Computed values

KNiAs3O9 (P-6c2)
functional: PBE+U
magnetization M: 0.00 μ_B/atom

BiGa₃Se₂Te₄ (R3m)
functional: rev-vdW-DF2
average volume per atom: 26.8 Å³ per atom

1T-platinum ditelluride, +3% uniaxial strain along [0001]
functional: DFT (LDA)
electronic density of states near the Fermi level (within about 0.2 eV): 0.429 states/eV per atom
mean Fermi velocity ⟨v_F⟩: 5.393 10⁵ m/s

TiNbN2 (R-3m)
functional: DFT-PBE
lowest ω_opt(Γ) (< 0 if imaginary): 126.9 cm⁻¹

In₂CS (R3m)
functional: PET-MAD-S 1.6 (machine-learned potential)
G_H: 31.62 GPa
aggregate Young's modulus Y (VRH): 82.88 GPa
elastic stiffness constant C11: 142.2 GPa
elastic stiffness constant C12: 51.74 GPa
elastic stiffness constant C13: 36.09 GPa
elastic stiffness constant C33: 127.2 GPa

Pb₃Si₅C₄ (P3m1)
functional: DFT-r2SCAN
electronic density of states near the Fermi level (within about 0.4 eV): 0.183 states/eV per atom

GeBi₃SbS₇ (P3m1)
functional: rVV10
formation energy: -0.44 eV per atom

Ni₂AgSn (Fm3̄m), -3% uniaxial strain along [111]
functional: DFT-PBEsol
a-axis length: 6.062 Å
ρ_calc: 10.27 g/cm³
mean nearest-neighbour distance: 2.551 Å
shortest Sn nearest-neighbour distance: 2.544 Å
maximum first-shell bond length around tin: 2.651 Å
mean strain normal to the load axis: 0.844 %

hexagonal close-packed metallic silver
functional: DFT-PBE
lowest ω_opt(Γ) (< 0 if imaginary): 66.31 cm⁻¹

LiBiO3 (R3c), on the lattice of LiNbO3
functional: DFT-PBEsol
mean nearest-neighbour distance: 1.944 Å
Bi-site bond length averaged over the 6 nearest neighbours: 2.093 Å

Ca₂ZnF₆ (Immm)
functional: DFT-PBEsol
formation energy: -3.35 eV per atom

V₆CN₅ (P2/m), +1% biaxial strain in the (001) plane
functional: PET-MAD-S 1.6 (machine-learned potential)
average volume per atom: 8.8 Å³ per atom